Calculated properties

r2SCAN meta-GGA predicts that the polar Pca2₁ phase of Hf0.5Zr0.5O2 with 6.25 cat.% Ca and compensating vacancies on 3.12% of O sites (in-plane lattice fixed to the polar phase's (001) plane at 0% biaxial strain, most stable orientation of this phase, one Hf15Zr15Ca2O62 special quasirandom structure) (remark: not checked against measurements) has an energy difference from the polar Pca2_1 film, E − E_film(Pca2_1) of 0.0 meV per formula unit.
DFT-LDA gives monoclinic P21/c HfO2 with 6.25% cation-site Er doping and 1.56% of O sites vacant for charge compensation (in-plane lattice fixed to the polar phase's (111) plane at +2% biaxial strain, most stable orientation of this phase, one Hf30Er2O63 special quasirandom structure) (remark: not checked against measurements) an energy difference from the polar Pca2_1 film, E − E_film(Pca2_1) of -4.3 meV per formula unit.
HSE06 on r2SCAN+rVV10 geometries predicts that Hf0.5Zr0.5O2:Sn (Pca2₁, Sn on 6.25% of cation sites) (in-plane lattice fixed to the polar phase's (001) plane at 0% biaxial strain, most stable orientation of this phase, one Hf15Zr15Sn2O64 special quasirandom structure) (remark: not checked against measurements) has an energy difference from the polar Pca2_1 film, E − E_film(Pca2_1) of 0.0 meV per formula unit.
r2SCAN meta-GGA predicts that polar orthorhombic (Pca21) Hf0.5Zr0.5O2 (clamped to the polar phase's (101) plane at 0% biaxial strain, in its own lowest orientation, one quasi-random Hf16Zr16O64 cell) (remark: not checked against measurements) has an energy difference from the polar Pca2_1 film, E − E_film(Pca2_1) of 0.0 meV per formula unit.